| formula | space group | case | functional | rough share of the projected density of states at the Fermi level (on Mo) [%] | rough share of the projected density of states at the Fermi level (on Re) [%] |
|---|---|---|---|---|---|
| cubic molybdenum | Im-3m, cubic | random distribution of Re on the Mo sublattice, 6.0 per 100 lattice sites | r2SCAN on PBEsol geometries | 93 | 7 |